Computed values

Compound; Symmetry; Functional; Doping-limit window width [eV]
thortveitite-type indium disilicate; -; derived from HSE06, and from the study of doping limits (r2SCAN, against HSE06's band edges); 4.01
NaGe2N3; Cmc2_1, #36; derived from HSE06+D3, and from the study of doping limits (r2SCAN, against HSE06's band edges); 3.65
copper diphosphide (CuP2); P2_1/c, #14; derived from HSE06, and from the study of doping limits (r2SCAN+rVV10, against HSE06's band edges); 2.26
TiSnO4; P-42_1m, #113; derived from HSE06, and from the study of doping limits (r2SCAN, against HSE06's band edges); 2.27
Mg3TeSe2; Cc, #9; derived from HSE06, and from the study of doping limits (r2SCAN+rVV10, against HSE06's band edges); 3.29
CuAl3P2Se2; P-4m2; derived from HSE06, and from the study of doping limits (r2SCAN, against HSE06's band edges); 0.90
cubic cadmium sulphide; F-43m, #216; derived from HSE06, and from the study of doping limits (r2SCAN+rVV10, against HSE06's band edges); 3.09
Zn2Ge2SbAs3; C2, #5; derived from HSE06, and from the study of doping limits (r2SCAN+rVV10, against HSE06's band edges); 1.03
CuBSeS; Cc; derived from HSE06, and from the study of doping limits (r2SCAN, against HSE06's band edges); 1.55
Ba3Ti2O7; Fmm2; derived from HSE06, and from the study of doping limits (r2SCAN, against HSE06's band edges); 3.56
ZnBeO2; Pna21; derived from HSE06, and from the study of doping limits (r2SCAN, against HSE06's band edges); 4.09
ordered InAs0.25P0.75; Amm2, #38; derived from HSE06, and from the study of doping limits (r2SCAN, against HSE06's band edges); 2.50
SrMg2Sb2; P-3m1; derived from HSE06, and from the study of doping limits (r2SCAN+rVV10, against HSE06's band edges); 2.13
Ag2MgSiTe4; I-42m, #121; derived from HSE06, and from the study of doping limits (r2SCAN, against HSE06's band edges); 0.46
kesterite Cu2ZnSiTe4; -; derived from HSE06, and from the study of doping limits (r2SCAN, against HSE06's band edges); 0.53
CdSiN2; Pna2_1, #33; derived from HSE06, and from the study of doping limits (r2SCAN, against HSE06's band edges); 2.58